DFT results

| Crystal | Symmetry | Functional | Remark | E_form [eV atom⁻¹] |
|---|---|---|---|---|
| YNbSe2Te2 | P-6m2 | r2SCAN+SOC | doubtful: it includes the strain energy of another functional's geometry | -0.9 |
| Ti5Ni15B | P4/mmm | DFT (PBE) | - | -0.4 |